Crystal & Space group & Theory & Formation energy [eV per atom] \\
\hline
Pb$_{3}$Ti$_{2}$O$_{7}$ & Imm2, no. 44 & r2SCAN meta-GGA & -2.3 \\